Crystal & Space group & System & Method & Remark & Surface energy [J/m²] \\
\hline
Sc3AgIn2 & P-3m1 & (10-10) surface, 8.5 Å film & r2SCAN & - & 1.21 \\
tetragonal Pd4Au4Ag & No. 139 & (100)-oriented surface, 12.7 Å thick layer & HSE06 & doubtful: it includes the strain energy of another functional's geometry & 1.35 \\
monoclinic Mn3Co2 & No. 12 & (110)-oriented surface, 8.8 Å thick layer & MEAM (force field) & - & 1.83 \\
tetragonal HfPd2Cu & No. 139 & (100)-oriented surface, 9.8 Å thick layer & vdW-DF3-opt1 & doubtful: it includes the strain energy of another functional's geometry & 2.29 \\